Relaxed structures from a DFT study of Be on B's site next to Be on B's site in BN (F-43m)

They can include metastable forms and reference structures, such as a clean host or a free molecule. Learned potentials proposed many of the starting structures, and made any amorphous part.

A periodic cell (B126Be2N128, charge -2), relaxed in DD-r2SCAN (22.4% exact exchange):
256
Lattice="-7.1836 7.1836 7.1836 7.1836 -7.1836 7.1836 7.1836 7.1836 -7.1836" pbc="T T T"
N 6.286 8.079 -6.284
B 7.19 5.387 -5.387
B 5.391 7.175 -5.381
N 8.088 4.503 -4.504
N 6.292 6.281 -4.485
N 4.505 8.075 -4.473
B 3.6 3.582 -3.582
B 7.209 3.585 -3.583
B 5.397 5.377 -3.581
B 3.597 7.175 -3.587
B 7.187 7.179 -3.589
B 5.389 8.972 -3.589
N 4.489 2.688 -2.689
N 8.135 2.745 -2.743
N 2.694 4.484 -2.686
N 6.29 4.488 -2.688
N 4.493 6.281 -2.686
N 2.694 8.079 -2.692
N 4.487 9.873 -2.695
B 3.599 1.793 -1.794
B 10.765 1.814 -1.794
B 1.798 3.589 -1.792
B 5.395 3.585 -1.769
B 8.997 3.589 -1.814
B 3.591 5.387 -1.788
B 7.188 5.376 -1.79
B 1.795 7.184 -1.796
B 5.389 7.179 -1.791
B 3.59 8.977 -1.798
N 9.926 2.745 -0.952
N 0.897 0.899 -0.898
N 11.674 0.898 -0.894
N 2.692 2.694 -0.895
N 0.897 4.49 -0.898
N 4.474 4.503 -0.89
N 8.08 4.493 -0.898
N 2.688 6.289 -0.895
N 6.283 6.287 -0.893
N 0.897 8.083 -0.898
N 4.488 8.081 -0.896
N 2.691 9.876 -0.899
N 0.897 11.673 -0.898
N 6.235 2.745 -0.843
B -0.002 0.001 0.001
B 10.772 -0.004 0.023
B 1.797 1.797 0
B 5.396 1.814 -0.001
Be 8.971 1.782 -0.007
B 12.562 1.793 -0.001
B 3.59 3.595 0.007
B 7.164 3.589 0.019
B 10.766 3.585 -0.026
B 1.792 5.39 0.003
B 5.379 5.393 0.011
B 8.973 5.376 -0.005
B -0.001 7.184 0.001
B 3.586 7.187 0.005
B 7.181 7.18 0.002
B 1.794 8.98 0.002
B 0.002 10.773 0.004
N 0.899 -0.894 0.894
N 2.693 0.901 0.896
N 6.286 0.901 0.897
N 0.896 2.692 0.897
N 4.473 2.7 0.914
N 8.026 2.745 0.948
N 11.672 2.688 0.894
N 2.686 4.493 0.903
N 6.265 4.519 0.918
N 9.871 4.488 0.893
N 0.894 6.285 0.898
N 4.48 6.295 0.904
N 8.076 6.287 0.9
N 2.691 8.084 0.899
N 0.9 9.877 0.897
N -0.892 11.667 0.9
N 9.935 0.842 0.957
B 3.598 -1.789 1.789
B 7.193 -1.795 1.794
B 10.783 -1.804 1.805
B 1.799 0.003 1.792
B 5.399 0.01 1.784
B 9.001 -0.004 1.794
B -0.003 1.793 1.795
B 3.59 1.802 1.798
B 7.184 1.814 1.787
B 10.772 1.77 1.794
B 1.79 3.592 1.798
B 5.379 3.601 1.804
B 8.952 3.585 1.788
B -0.009 5.381 1.791
B 3.583 5.395 1.804
B 7.172 5.393 1.804
B 1.788 7.189 1.805
B 5.381 7.189 1.802
B 0 8.977 1.805
B 3.592 8.986 1.796
B -1.788 10.766 1.806
B 1.801 10.779 1.796
N 2.699 -0.889 2.685
N 6.291 -0.895 2.691
N 9.885 -0.917 2.713
N 0.898 0.898 2.694
N 4.489 0.902 2.694
N 8.084 0.898 2.696
N -0.9 2.689 2.693
N 2.687 2.695 2.699
N 6.269 2.7 2.71
N 9.872 2.688 2.694
N 0.893 4.483 2.69
N 4.479 4.497 2.704
N 8.073 4.503 2.709
N -0.907 6.267 2.676
N 2.687 6.288 2.698
N 6.279 6.295 2.703
N 0.893 8.081 2.693
N 4.488 8.086 2.695
N -0.895 9.872 2.694
N 2.709 9.883 2.679
N -2.687 11.664 2.702
B 3.598 -3.583 3.585
B 7.187 -3.592 3.591
B 1.805 -1.791 3.585
B 5.394 -1.789 3.585
B 8.986 -1.802 3.597
B 3.597 0.005 3.586
B 7.19 0.005 3.584
B 1.794 1.796 3.593
B 5.385 1.802 3.593
B 8.977 1.793 3.584
B -0.006 3.589 3.589
B 3.585 3.596 3.598
B 7.176 3.595 3.593
B 10.765 3.582 3.583
B -1.806 5.379 3.583
B 1.784 5.388 3.595
B 5.379 5.395 3.6
B 8.97 5.387 3.592
B -0.023 7.18 3.594
B 3.579 7.194 3.604
B 7.178 7.187 3.597
B -1.795 8.954 3.594
B 1.793 8.998 3.602
N -0.957 8.026 4.432
N 8.082 -4.492 4.491
N 2.712 -2.665 4.471
N 6.291 -2.69 4.486
N 0.901 -0.896 4.489
N 4.498 -0.889 4.484
N 8.083 -0.898 4.491
N -0.894 0.896 4.495
N 2.694 0.899 4.489
N 6.287 0.901 4.49
N 0.895 2.692 4.491
N 4.484 2.695 4.495
N 8.078 2.694 4.491
N -0.905 4.48 4.484
N 2.69 4.487 4.493
N 6.28 4.493 4.497
N 9.869 4.484 4.488
N -2.714 6.267 4.482
N 0.89 6.265 4.476
N 4.485 6.288 4.496
N 2.691 8.085 4.492
B 7.181 -5.387 5.389
B 5.387 -3.588 5.382
B 3.598 -1.791 5.378
B 7.185 -1.794 5.385
B 1.796 -0.004 5.387
B 5.391 0.003 5.384
B 0 1.794 5.389
B 3.59 1.796 5.389
B 7.183 1.797 5.386
B -1.8 3.589 5.383
B 1.793 3.594 5.39
B 5.385 3.592 5.393
B 8.975 3.589 5.385
B -3.598 5.381 5.38
B -0.006 5.388 5.383
B 3.588 5.388 5.399
B 7.18 5.39 5.391
B -5.388 7.184 5.388
B -1.795 7.18 5.366
B 1.772 7.18 5.411
B 5.378 7.189 5.395
Be 0.006 8.966 5.395
N 6.286 -4.49 6.283
N 4.503 -2.68 6.279
N 2.694 -0.896 6.282
N 6.289 -0.894 6.284
N 0.897 0.897 6.286
N 4.489 0.898 6.285
N -0.899 2.692 6.284
N 2.692 2.692 6.288
N 6.286 2.692 6.287
N -2.7 4.483 6.282
N 0.897 4.485 6.286
N 4.493 4.483 6.29
N -4.492 6.285 6.283
N -0.913 6.265 6.279
N 2.707 6.265 6.293
N 6.285 6.285 6.289
N 0.897 7.97 6.286
N -2.696 8.081 6.283
B 7.179 -3.594 7.181
B 5.387 -1.797 7.176
B 3.588 -0.005 7.18
B -1.796 1.796 7.183
B 1.794 1.794 7.183
B 5.388 1.793 7.186
B -3.592 3.592 7.18
B 0.001 3.594 7.182
B 3.594 3.589 7.189
B -5.386 5.39 7.181
B -1.795 5.388 7.173
B 1.8 5.388 7.189
B 5.391 5.381 7.192
B -3.585 7.189 7.177
B 0.022 7.18 7.161
N 6.283 -2.7 8.075
N 4.484 -0.902 8.074
N -0.9 0.899 8.083
N 2.688 0.896 8.077
N 6.283 0.895 8.08
N -2.691 2.695 8.077
N 0.898 2.692 8.082
N 4.49 2.689 8.083
N -4.486 4.493 8.076
N -0.896 4.487 8.079
N 2.699 4.48 8.088
N -2.692 6.288 8.076
N 0.904 6.265 8.096
N 4.507 6.267 8.09
B 5.377 -3.601 8.971
B 3.58 -1.807 8.97
B 1.79 -0.005 8.977
B 5.38 -0.008 8.976
B 0 1.796 8.979
B 3.588 1.788 8.977
B -1.791 3.596 8.974
B 1.8 3.589 8.983
N 4.481 -2.703 9.87
N 2.685 -0.902 9.874
N 0.896 0.898 9.878
N 4.472 0.891 9.861
N -0.894 2.695 9.874
N 2.694 2.689 9.88
N -2.685 4.497 9.868
N 0.901 4.483 9.883
B 3.586 -0.008 10.769
B -1.797 1.802 10.774
B 1.797 1.793 10.777
N 0.894 -0.894 11.678
N -0.899 0.901 11.676
N 2.691 0.895 11.672
N -2.68 2.7 11.658

A periodic cell (B126Be2N128, charge -1, net moment 1 μB), relaxed in r2SCAN:
256
Lattice="-7.2192 7.2192 7.2192 7.2192 -7.2192 7.2192 7.2192 7.2192 -7.2192" pbc="T T T"
B 7.227 5.406 -5.405
B 5.419 7.212 -5.406
N 8.188 4.553 -4.553
N 4.509 4.506 -4.506
N 6.319 6.312 -4.505
N 4.515 8.12 -4.506
B 3.611 3.605 -3.605
Be 7.173 3.597 -3.596
B 5.409 5.41 -3.583
B 3.606 7.221 -3.602
B 7.22 7.212 -3.607
N 4.501 2.707 -2.707
N 8.27 2.707 -2.707
N 4.495 6.33 -2.7
N 8.121 6.316 -2.709
N 6.315 8.121 -2.705
N 6.261 4.559 -2.65
B 3.611 1.809 -1.809
Be 7.172 1.818 -1.818
B 10.836 1.801 -1.8
B 1.803 3.611 -1.803
B 5.398 3.632 -1.782
B 9.043 3.605 -1.809
B 3.598 5.423 -1.795
B 7.198 5.409 -1.803
B 1.799 7.224 -1.801
B 5.409 7.22 -1.799
B 3.607 9.026 -1.803
N 0.902 0.903 -0.903
N 4.509 0.908 -0.908
N 8.188 0.861 -0.861
N 11.739 0.897 -0.896
N 2.701 2.71 -0.9
N 9.952 2.703 -0.887
N 6.261 2.764 -0.854
N 4.478 4.531 -0.883
N 8.12 4.51 -0.904
N 2.696 6.326 -0.897
N 6.31 6.33 -0.888
N 4.508 8.127 -0.899
N 2.706 9.929 -0.902
N 0.903 11.731 -0.902
B 0.002 0 0.001
B 3.613 0.008 -0.007
B 7.227 0.009 -0.008
B 10.835 -0.007 0.007
B 1.805 1.808 0
B 5.409 1.831 -0.004
B 9.03 1.794 0.001
B -0.001 3.609 0.001
B 3.598 3.619 0.009
B 7.198 3.611 -0.005
B 1.798 5.42 0.006
B 5.403 5.421 0.008
B 9.016 5.407 -0.007
B 3.603 7.225 0.005
B 7.213 7.22 0.002
B 1.8 9.029 0.006
B 0.001 10.827 0.007
N 0.908 -0.896 0.896
N 4.518 -0.896 0.896
N 8.127 -0.909 0.909
N 11.737 -0.909 0.91
N -0.9 0.9 0.906
N 2.708 0.907 0.901
N 6.319 0.909 0.898
N 9.943 0.897 0.917
N 0.9 2.708 0.905
N 4.495 2.714 0.916
N 8.121 2.705 0.902
N 2.696 4.517 0.912
N 6.31 4.526 0.916
N 9.924 4.507 0.9
N 0.897 6.318 0.905
N 4.504 6.325 0.911
N 8.117 6.315 0.901
N 2.705 8.126 0.905
N 0.901 9.929 0.904
N -0.9 11.725 0.907
B 3.616 -1.798 1.799
B 7.221 -1.804 1.805
B 10.833 -1.813 1.813
B 1.808 0.003 1.802
B 5.419 0.008 1.798
B 9.028 -0.003 1.808
B 0.001 1.803 1.807
B 3.606 1.812 1.807
B 7.22 1.807 1.798
B 10.834 1.801 1.811
B -1.804 3.608 1.806
B 1.799 3.613 1.81
B 5.409 3.615 1.806
B 9.019 3.605 1.799
B -0.006 5.414 1.804
B 3.603 5.419 1.811
B 7.213 5.416 1.806
B 1.796 7.227 1.813
B 5.412 7.222 1.808
B -0.021 9.023 1.811
B 3.615 9.027 1.802
B -1.81 10.803 1.81
B 1.811 10.84 1.805
N 4.52 -2.702 2.702
N 8.121 -2.708 2.709
N 2.724 -0.888 2.702
N 6.319 -0.899 2.705
N 9.927 -0.905 2.712
N 0.903 0.902 2.708
N 4.515 0.908 2.706
N 8.122 0.902 2.708
N -0.902 2.706 2.709
N 2.702 2.709 2.712
N 6.315 2.709 2.707
N 9.926 2.705 2.708
N 0.898 4.513 2.71
N 4.508 4.515 2.713
N 8.118 4.509 2.707
N -0.909 6.304 2.693
N 2.705 6.319 2.712
N 6.316 6.319 2.712
N 0.901 8.124 2.71
N 4.516 8.122 2.708
N -0.958 9.869 2.66
N 2.732 9.931 2.693
B 3.617 -3.606 3.606
B 7.219 -3.61 3.61
B 1.811 -1.805 3.599
B 5.418 -1.801 3.607
B 9.024 -1.806 3.613
B 3.615 0.006 3.606
B 7.22 0.002 3.609
B -1.804 1.803 3.613
B 1.802 1.805 3.611
B 5.415 1.808 3.608
B 9.022 1.805 3.61
B -0.002 3.611 3.611
B 3.607 3.611 3.612
B 7.217 3.608 3.608
B 10.826 3.607 3.608
B -1.81 5.413 3.605
B 1.8 5.42 3.615
B 5.415 5.414 3.612
B 9.019 5.409 3.606
B -0.021 7.225 3.609
B 3.615 7.216 3.613
B 7.218 7.219 3.61
B -1.821 9.002 3.588
B 1.824 9.029 3.615
N 4.518 -4.512 4.512
N 8.119 -4.512 4.512
N 2.732 -2.692 4.508
N 6.318 -2.707 4.511
N 9.92 -2.705 4.516
N 4.518 -0.898 4.509
N 8.119 -0.901 4.513
N 2.706 0.902 4.51
N 6.317 0.904 4.511
N 9.921 0.907 4.514
N -2.708 2.707 4.512
N 0.9 2.707 4.512
N 4.511 2.707 4.512
N 8.119 2.707 4.512
N -0.904 4.512 4.511
N 2.706 4.512 4.515
N 6.317 4.51 4.513
N 9.921 4.507 4.511
N -2.724 6.303 4.506
N 0.901 6.318 4.515
N 4.518 6.312 4.516
N 8.119 6.315 4.512
N -0.958 8.074 4.455
N 2.732 8.107 4.517
B 7.219 -5.414 5.415
B 5.416 -3.61 5.415
B 3.615 -1.802 5.412
B 7.218 -1.804 5.415
B 1.8 -0.006 5.41
B 5.415 0.001 5.413
B -0.002 1.803 5.414
B 3.607 1.803 5.413
B 7.217 1.806 5.417
B -1.804 3.612 5.412
B 1.802 3.61 5.414
B 5.415 3.607 5.417
B 9.022 3.609 5.415
B -3.613 5.413 5.408
B 0 5.421 5.413
B 3.615 5.409 5.419
B 7.22 5.412 5.416
B -1.81 7.224 5.389
B 1.811 7.219 5.426
B 5.418 7.215 5.418
N 6.318 -4.514 6.318
N 4.516 -2.708 6.317
N 8.118 -2.706 6.319
N 2.705 -0.905 6.313
N 6.316 -0.905 6.313
N 0.898 0.901 6.315
N 4.508 0.899 6.312
N 8.118 0.905 6.318
N -0.902 2.708 6.315
N 2.702 2.706 6.313
N 6.315 2.705 6.318
N -2.704 4.514 6.312
N 0.903 4.512 6.317
N 4.515 4.506 6.319
N -4.512 6.319 6.313
N -0.9 6.321 6.311
N 2.724 6.302 6.323
N 6.319 6.314 6.32
B 5.418 -5.417 7.224
B 3.615 -3.613 7.223
B 5.412 -1.808 7.217
B 3.603 -0.005 7.214
B 7.213 -0.001 7.219
B -1.804 1.807 7.219
B 1.799 1.801 7.215
B 5.409 1.799 7.219
B -3.604 3.613 7.214
B 0.001 3.611 7.217
B 3.606 3.603 7.218
B -5.411 5.417 7.217
B -1.8 5.422 7.212
B 1.808 5.411 7.222
B 5.419 5.406 7.227
N 4.518 -4.515 8.127
N 6.316 -2.711 8.119
N 4.504 -0.91 8.114
N -0.904 0.906 8.125
N 2.696 0.897 8.113
N 6.31 0.888 8.109
N -2.701 2.71 8.117
N 0.9 2.707 8.12
N 4.495 2.701 8.109
N -4.496 4.518 8.108
N -0.9 4.515 8.119
N 2.708 4.507 8.124
B 3.603 -1.81 9.019
B 1.798 -0.006 9.019
B 5.403 -0.007 9.017
B -0.001 1.805 9.024
B 3.598 1.795 9.016
B -1.802 3.613 9.02
B 1.805 3.607 9.025
N 4.508 -2.712 9.924
N 2.696 -0.911 9.922
N 0.899 0.901 9.925
N 4.478 0.884 9.908
N -0.901 2.709 9.926
N 2.701 2.704 9.925
B 3.598 -0.008 10.82
B -1.804 1.805 10.829
B 1.803 1.803 10.828
N -0.901 0.902 11.733
N 2.701 0.9 11.729
B 1.805 0.001 12.631

A periodic cell (B126Be2N128, charge -2), relaxed in r2SCAN:
256
Lattice="-7.2192 7.2192 7.2192 7.2192 -7.2192 7.2192 7.2192 7.2192 -7.2192" pbc="T T T"
N 6.318 8.118 -6.315
B 7.227 5.413 -5.414
B 5.418 7.211 -5.407
N 8.128 4.526 -4.526
N 6.324 6.312 -4.507
N 4.528 8.114 -4.495
B 3.618 3.6 -3.6
B 7.245 3.603 -3.6
B 5.424 5.403 -3.598
B 3.616 7.211 -3.604
B 7.223 7.214 -3.606
B 5.416 9.016 -3.607
N 8.175 2.758 -2.757
N 4.511 2.701 -2.702
N 2.708 4.506 -2.699
N 6.322 4.51 -2.701
N 4.516 6.312 -2.699
N 2.708 8.118 -2.705
N 4.509 9.921 -2.708
B 3.617 1.802 -1.803
B 10.818 1.824 -1.803
B 1.807 3.607 -1.801
B 5.422 3.603 -1.777
B 9.042 3.606 -1.823
B 3.609 5.413 -1.796
B 7.224 5.403 -1.799
B 1.804 7.22 -1.805
B 5.416 7.214 -1.8
B 3.607 9.021 -1.806
N 9.975 2.758 -0.957
N 0.901 0.904 -0.902
N 11.731 0.902 -0.898
N 2.705 2.707 -0.899
N 0.901 4.512 -0.902
N 4.496 4.526 -0.894
N 8.12 4.516 -0.902
N 2.702 6.32 -0.899
N 6.314 6.318 -0.897
N 0.901 8.123 -0.902
N 4.51 8.121 -0.901
N 2.705 9.925 -0.903
N 0.901 11.731 -0.902
N 6.266 2.758 -0.847
B -0.002 0.001 0.001
B 10.825 -0.004 0.023
B 1.805 1.806 0
B 5.423 1.824 -0.001
Be 9.016 1.791 -0.007
B 12.624 1.802 -0.001
B 3.608 3.613 0.007
B 7.199 3.606 0.019
B 10.819 3.603 -0.027
B 1.801 5.417 0.003
B 5.406 5.42 0.011
B 9.017 5.403 -0.005
B -0.002 7.22 0.001
B 3.604 7.223 0.005
B 7.217 7.216 0.002
B 1.803 9.025 0.002
B 0.002 10.826 0.004
N 0.904 -0.899 0.898
N 2.706 0.905 0.901
N 6.317 0.906 0.901
N 0.9 2.705 0.902
N 4.495 2.713 0.919
N 11.73 2.701 0.898
N 2.699 4.516 0.908
N 6.296 4.541 0.922
N 9.919 4.51 0.897
N 0.898 6.316 0.902
N 4.502 6.327 0.909
N 8.116 6.318 0.904
N 2.704 8.125 0.903
N 0.904 9.926 0.902
N -0.896 11.725 0.905
N 9.984 0.846 0.961
N 8.066 2.758 0.953
B 3.616 -1.797 1.797
B 7.23 -1.804 1.803
B 10.837 -1.814 1.815
B 1.808 0.004 1.801
B 5.426 0.011 1.793
B 9.046 -0.004 1.803
B -0.003 1.802 1.804
B 3.608 1.811 1.807
B 7.22 1.824 1.795
B 10.825 1.778 1.803
B 1.799 3.61 1.807
B 5.405 3.619 1.813
B 8.996 3.603 1.796
B -0.01 5.408 1.8
B 3.6 5.422 1.813
B 7.207 5.42 1.813
B 1.796 7.224 1.814
B 5.407 7.225 1.811
B 0 9.021 1.814
B 3.61 9.03 1.805
B -1.796 10.819 1.815
B 1.811 10.833 1.804
N 2.712 -0.893 2.698
N 6.322 -0.899 2.704
N 9.934 -0.922 2.727
N 0.903 0.902 2.707
N 4.512 0.907 2.707
N 8.124 0.902 2.709
N -0.905 2.702 2.706
N 2.701 2.708 2.712
N 6.3 2.713 2.723
N 9.921 2.701 2.707
N 0.897 4.505 2.703
N 4.501 4.52 2.718
N 8.113 4.526 2.722
N -0.912 6.297 2.689
N 2.7 6.32 2.711
N 6.309 6.327 2.717
N 0.898 8.121 2.706
N 4.51 8.126 2.709
N -0.899 9.92 2.708
N 2.722 9.932 2.692
N -2.7 11.721 2.716
B 3.616 -3.6 3.602
B 7.223 -3.609 3.609
B 1.814 -1.8 3.602
B 5.421 -1.797 3.602
B 9.031 -1.811 3.615
B 3.615 0.006 3.604
B 7.226 0.005 3.601
B 1.802 1.805 3.611
B 5.411 1.811 3.61
B 9.022 1.802 3.601
B -0.006 3.607 3.607
B 3.602 3.614 3.616
B 7.211 3.613 3.611
B 10.818 3.6 3.6
B -1.816 5.406 3.6
B 1.792 5.415 3.613
B 5.405 5.422 3.618
B 9.014 5.413 3.61
B -0.024 7.215 3.612
B 3.596 7.23 3.623
B 7.214 7.223 3.615
B -1.803 8.998 3.613
B 1.802 9.043 3.62
N 8.122 -4.514 4.514
N 2.726 -2.678 4.493
N 6.322 -2.703 4.508
N 0.906 -0.901 4.511
N 4.52 -0.893 4.506
N 8.124 -0.903 4.513
N -0.899 0.9 4.517
N 2.707 0.904 4.511
N 6.318 0.905 4.512
N 0.9 2.705 4.513
N 4.506 2.708 4.518
N 8.118 2.707 4.513
N -0.91 4.502 4.506
N 2.703 4.51 4.516
N 6.311 4.516 4.519
N 9.918 4.506 4.51
N -2.727 6.297 4.504
N 0.894 6.296 4.498
N 4.507 6.32 4.519
N -0.962 8.066 4.454
N 2.704 8.125 4.514
B 7.216 -5.414 5.415
B 5.414 -3.606 5.408
B 3.616 -1.8 5.404
B 7.221 -1.803 5.412
B 1.805 -0.004 5.413
B 5.418 0.004 5.41
B 0 1.802 5.416
B 3.608 1.805 5.416
B 7.219 1.806 5.413
B -1.809 3.607 5.41
B 1.801 3.611 5.417
B 5.412 3.61 5.42
B 9.02 3.607 5.411
B -3.616 5.408 5.406
B -0.006 5.415 5.409
B 3.606 5.415 5.426
B 7.215 5.417 5.418
B -5.415 7.22 5.414
B -1.804 7.215 5.392
B 1.779 7.216 5.439
B 5.405 7.224 5.422
Be 0.006 9.01 5.422
N 6.317 -4.512 6.314
N 4.525 -2.693 6.309
N 2.707 -0.901 6.313
N 6.32 -0.899 6.315
N 0.901 0.902 6.317
N 4.511 0.902 6.316
N -0.903 2.705 6.315
N 2.706 2.705 6.319
N 6.317 2.705 6.318
N -2.713 4.505 6.313
N 0.901 4.507 6.317
N 4.516 4.505 6.322
N -4.514 6.316 6.314
N -0.918 6.296 6.31
N 2.72 6.296 6.325
N 6.316 6.316 6.32
N 0.901 8.01 6.317
N -2.71 8.122 6.313
B 7.215 -3.612 7.216
B 5.413 -1.806 7.211
B 3.605 -0.005 7.215
B -1.805 1.805 7.218
B 1.803 1.802 7.219
B 5.414 1.802 7.222
B -3.609 3.61 7.215
B 0.001 3.611 7.217
B 3.612 3.607 7.225
B -5.413 5.417 7.216
B -1.803 5.415 7.208
B 1.809 5.415 7.225
B 5.418 5.408 7.228
B -3.602 7.224 7.212
B 0.023 7.216 7.195
N 6.314 -2.713 8.115
N 4.506 -0.907 8.114
N -0.905 0.904 8.123
N 2.701 0.9 8.117
N 6.314 0.899 8.12
N -2.704 2.708 8.117
N 0.903 2.705 8.122
N 4.513 2.702 8.123
N -4.508 4.516 8.115
N -0.9 4.51 8.119
N 2.713 4.502 8.129
N -2.705 6.32 8.116
N 0.909 6.296 8.136
N 4.53 6.297 8.131
B 5.404 -3.62 9.015
B 3.598 -1.816 9.014
B 1.799 -0.005 9.021
B 5.406 -0.009 9.02
B 0 1.805 9.024
B 3.606 1.797 9.022
B -1.8 3.614 9.018
B 1.809 3.607 9.028
N 4.503 -2.717 9.919
N 2.698 -0.907 9.922
N 0.9 0.902 9.927
N 4.494 0.895 9.91
N -0.898 2.708 9.922
N 2.707 2.702 9.929
N -2.698 4.52 9.917
N 0.906 4.505 9.931
B 3.604 -0.009 10.822
B -1.806 1.811 10.827
B 1.806 1.802 10.83
N 0.899 -0.899 11.736
N -0.904 0.905 11.734
N 2.704 0.899 11.73
N -2.693 2.713 11.715
